Computed values

Calculations on an In atom (bonded to 5 O; 3.12 Å from the defect) at interstitial H (charge +1; as a hydroxyl; nearest metals In at 2.5 Å, In at 2.8 Å, In at 2.9 Å, In at 3.1 Å and In at 3.1 Å) in amorphous In-Ga-Zn oxide (In:Ga:Zn = 3:1:1) with LAK on r²SCAN geometries (remark: such values missed their lab check, which had only other elements; a learned potential made the glass) yield a ¹¹⁵In NQCC (C_Q) of 186 MHz.
With r²SCAN+rVV10, we obtain for a freestanding ZrO$_2$ membrane with (100) faces and 8 cation layers, derived from the antipolar orthorhombic Pbca polymorph (hkl relative to a 10.1 Å × 5.3 Å × 5.1 Å cell, unpassivated) (remark: not checked against measurements) a mean d(M–O_2c) at the surface of 1.99 Å, a mean Bader charge of 2-coordinate oxygen at the surface of -1.23 e, a mean d(M–O_4c) at the surface of 2.23 Å and a mean Bader charge of 4-coordinate oxygen at the surface of -1.37 e.
With HSE06 ΔSCF on r²SCAN+rVV10 geometries, we obtain for a surface F atom (bonded to 2 Al; 2.4 Å below the adsorbate-free surface's top heavy atom) beside reacted BCl3 (split into BCl2 (on O) and Cl (on Al)) on amorphous Al$_2$O$_3$ bearing 7.2 fluorine atoms per square nanometer (adsorbate coverage of 0.90 per nm²) (remark: its lab check passed, but had no case like this; one small patch, and a learned potential made the glass; the surface is metastable, as it has a lower form; other products may be lower) an E$_B$(F 1s) (adsorbate-free surface E$_{vac}$ = 0, calibrated to one experimental line) of 692.93 eV.
With HSE06 on r²SCAN geometries, we obtain for an O atom (bonded to 3 In and 1 Ga at 1.83 to 2.48 Å) in amorphous InGaZnO$_4$ with a low mass density of 5.53 g cm⁻³ (pristine, quenched model 8) (remark: such values missed their lab check; a learned potential made the glass) a ¹⁷O quadrupolar coupling constant C_Q of -2.63 MHz.